Calculated properties

We ran PBEsol on the cadmium impurity atom on the (111) facet of nickel (Ni) in Fm-3m (unreconstructed, with the B step (close-packed, with a triangular microfacet), on the vicinal (332) surface with terraces 11.3 Å wide, one Cd per 7.3 Å of step, with Cd as an adatom on the terrace, in an hcp hollow) and found that its atomic magnetic moment of cadmium is 0.0 Bohr magnetons.